VSi₂ (space group P6₂22, #180), unsupported Ø 0.65 nm nanowire with [21̄1̄0] axial orientation, made, 12 atoms per unit cell, composition V₄Si₈ by PBEsol on rescaled r2SCAN geometries (remark: partly reconstructed from the ideal cut; functionals differ widely on its moments) → largest atomic moment, m_max 0.61 μ_B, minimum local magnetic moment (negative if antiparallel to the largest) -0.48 μ_B, sum of local magnetic moments per 12-atom cell 0.13 μ_B
Rh (space group Fm-3m), free-standing 0.43 nm diameter [100] nanowire, 4 atoms per repeat by RPBE on rescaled r2SCAN geometries → largest atomic moment, m_max 1.24 μ_B, sum of local magnetic moments per 4-atom cell 4.96 μ_B